Computed values

r²SCAN predicts that TaCa2Na3O6 (001) (Fddd) (4.9 Å thin film) has a theoretical energy band gap of 2.6 eV. EV93 predicts that SnNb5 (100) (Cmmm) (9.2 Å thin film) has a theoretical energy band gap of 0.0 eV. HSE06 gives a thin film exposing the (110) face of PtRhMnMg (~9 Å thick) a theoretical energy band gap of 0.0 eV. HSE06 gives Ga2In2Mg (100) (P4/mbm) (3.6 Å thin film) a theoretical energy band gap of 0.0 eV. mBEEF gives AlInTe3 (P2_1/c) a theoretical energy band gap of 1.1 eV. HISS predicts that TcP3 (Pnma) has a theoretical energy band gap of 1.1 eV. r2SCAN0 gives Cu2SiSSe2 (Cmc2_1) a theoretical energy band gap of 2.9 eV. r2SCAN+SOC gives Co6BSn2 (Fm-3m) (remark: doubtful) a theoretical energy band gap of 0.0 eV. LDA gives AlZnAu2Mg (11-20) (P3m1) (8.9 Å thin film) a theoretical energy band gap of 0.0 eV. HISS gives a two-dimensional structure of TiZr2HfS8 (Pm) (1-layer slab) a theoretical energy band gap of 2.0 eV. PBEsol predicts that Ag6Cu3Al2In (C2/m) has a theoretical energy band gap of 0.0 eV. HISS+SOC gives PdPtTe2Se2 (010) (Pc) (6.5 Å thin film) a theoretical energy band gap of 1.1 eV.